## orthorhombic CdS₂V₂O₁₀ [Fddd, orthorhombic]
PBE+U results
formation energy: -1.93 eV per atom

## monoclinic ordered Hf₀.₆Zr₀.₄N [C2/m, monoclinic], uniaxial [100] strain of -1%
AM05 results
density of states within about 0.2 eV of the Fermi level: 0.315 states/eV per atom

## trigonal MgCu₂S₂Se [P3m1, trigonal]
GGA-PBEsol results
density of states within about 0.2 eV of the Fermi level: 0.709 states/eV per atom

## Ti3Ta5C4 [P3m1], -3% biaxial strain in the (0001) plane
GGA-PBE results
volume: 13.0 Å³ per atom

## FeI3O9 [P63]
GGA-PBE results
remark: not the ground state
lattice constant a: 9.335 Å
lattice constant c: 5.410 Å
density: 4.722 g/cm³
mean distance to the nearest neighbour: 1.852 Å
shortest distance from O to its first shell of neighbours: 1.802 Å
longest distance from O to its first shell of neighbours: 2.041 Å
measured: FeI3O9 (phase not stated): density 4.8 g/cm³ (293 K)

## wurtzite InSb [P63mc], +1% biaxial strain in the (0001) plane
DFT-LDA results
lowest optical phonon at the zone centre (negative if imaginary): 28.13 cm⁻¹

## tetragonal In₂TlAlSb₄ [P4̄m2, tetragonal]
vdW-DF-cx results
computed band gap: 0.00 eV

## rhombohedral Co₃PdGeSi₃ [R3, rhombohedral], uniaxial [0001] strain of -1.2%
GGA-PBE results
lattice constant a: 6.474 Å
lattice constant c: 7.991 Å
density: 7.558 g/cm³
mean distance to the nearest neighbour: 2.361 Å
shortest distance from Si to its first shell of neighbours: 2.342 Å
longest distance from Si to its first shell of neighbours: 2.985 Å